With PBEsol, we obtain for a neutral N-site vacancy in MgZr3N in Pmmm, #47 (30-atom supercell, elemental reference states) a formation energy of 4.37 eV.
With r2SCAN-L, we obtain for a neutral S-site vacancy in Ti4SiC2S in P-6m2, #187 (32-atom supercell, elemental reference states) (remark: doubtful: it includes the strain energy of another functional's geometry) a formation energy of 3.64 eV.
Calculations on a neutral Ni-site vacancy (next to 5 Ni and 7 Pt) in Pt7Ni5 in P2/m, #10 (24-atom supercell, Pt-rich conditions) with r2SCAN+rVV10 (remark: doubtful: it includes the strain energy of another functional's geometry) yield a formation energy of 1.26 eV.
With r2SCAN, we obtain for a neutral N-site vacancy (next to 4 Hf, 1 Nb and 1 V) in Hf2NbVN4 in Cm, #8 (32-atom supercell, elemental reference states) (remark: doubtful) a formation energy of 3.46 eV.
With rVV10, we obtain for a neutral Se vacancy (site 3 of 3) in W2SSe3 in Imm2 (24-atom cell, from the pure elements) a formation energy of 2.70 eV.
With r2SCAN, we obtain for a neutral W-site vacancy in hübnerite (manganese tungstate) (24-atom supercell, elemental reference states) (remark: doubtful) a formation energy of 8.91 eV.
Calculations on neutral Zr on the Pd site in ZrPdIn5 in P4/mmm, #123 (28-atom supercell, elemental reference states) with AM05 (remark: doubtful: it includes the strain energy of another functional's geometry) yield a formation energy of 1.48 eV.
Calculations on neutral Zr on the Ti site (site 3 of 3) in Zr2Ti3NbN6 in Pm, #6 (24-atom supercell, elemental reference states) with HSE06 (remark: doubtful: it includes the strain energy of another functional's geometry) yield a formation energy of 0.06 eV.
Calculations on a neutral Hf-site vacancy (next to 6 C) in Hf6ZrC3N4 in C2/m, #12 (42-atom supercell, elemental reference states) with AM05 (remark: doubtful: it includes the strain energy of another functional's geometry) yield a formation energy of 9.02 eV.
With r2SCAN, we obtain for a neutral Al-site vacancy in Y3CoAl3Sn2 in P31m, #157 (27-atom supercell, elemental reference states) (remark: doubtful: it includes the strain energy of another functional's geometry) a formation energy of 1.95 eV.
With PET-OMat-S (machine-learned potential), we obtain for a neutral N-site vacancy (site 7 of 8) in Sc4InGa3N8 in P3m1, #156 (48-atom supercell, elemental reference states) a formation energy of 2.40 eV.
With PBEsol, we obtain for a neutral Mg-on-Zr antisite (next to 12 Zr) in MgZr3 in P4/mmm (36-atom cell, Mg-rich) a formation energy of 0.25 eV.
With PBEsol, we obtain for a neutral Ge-site vacancy (site 4 of 7) in SnGe7Si4 in Pm, #6 (24-atom supercell, elemental reference states) (remark: doubtful) a formation energy of 2.45 eV.
Calculations on neutral C on the Ni site in Ca2NiAgC in P4/mmm, #123 (30-atom supercell, elemental reference states) with r2SCAN yield a formation energy of 0.77 eV.
Calculations on a neutral O vacancy (site 2 of 3) in NbTi3O8 in Immm (36-atom cell, from the pure elements) with OFR2 (remark: doubtful: it includes the strain energy of another functional's geometry) yield a formation energy of 5.64 eV.
Calculations on a neutral O-site vacancy (site 3 of 6) in HfTi2O6 in P1, #1 (36-atom supercell, elemental reference states) with r2SCAN yield a formation energy of 4.93 eV.
Calculations on a neutral H-site vacancy (site 2 of 2) in K4H3F in I4/mmm, #139 (32-atom supercell, elemental reference states) with PBEsol+D3(BJ) (remark: doubtful: it includes the strain energy of another functional's geometry) yield a formation energy of 1.14 eV.
Calculations on a neutral Pd-site vacancy in RaPdO3 in P63mc, #186 (30-atom supercell, elemental reference states) with PBEsol yield a formation energy of 4.68 eV.
Calculations on a neutral Cu-site vacancy (next to 10 Cu and 2 Rh) in RhCu5 in R32, #155 (24-atom supercell, Cu-rich conditions) with r2SCAN yield a formation energy of 1.16 eV.
Calculations on a neutral Mo-site vacancy (next to 2 Mo, 2 Nb and 4 Ti) in Ti2NbMo5 in I4/mmm, #139 (32-atom supercell, elemental reference states) with rVV10 (remark: doubtful: it includes the strain energy of another functional's geometry) yield a formation energy of 2.52 eV.
Calculations on a neutral Pt interstitial in IrPtGe in F-43m, #216 (24-atom supercell, elemental reference states) with rev-vdW-DF2 (remark: doubtful: it includes the strain energy of another functional's geometry) yield a formation energy of 2.60 eV.
Calculations on a neutral Ta-site vacancy in Au3TaSe4 in P-43m, #215 (32-atom supercell, elemental reference states) with HSE06 (remark: doubtful: it includes the strain energy of another functional's geometry) yield a formation energy of 6.35 eV.
With r2SCAN+rVV10, we obtain for a neutral In-site vacancy (site 3 of 5) in In5GaNAs5 in P1, #1 (24-atom supercell, elemental reference states) (remark: doubtful) a formation energy of 3.35 eV.
With PBEsol, we obtain for a neutral Mg-site vacancy in SrMg2WN4 in Pmn21, #31 (32-atom supercell, elemental reference states) a formation energy of 5.99 eV.